Computed values

formula; space group; functional; computed bandgap [eV]; experimental value
In2GaAlP4; Pm; r²SCAN; 1.46; Al0.25Ga0.25In0.5P (alloy, F-43m): band gap = 2.25 eV (disordered alloy, at direct-indirect crossover composition)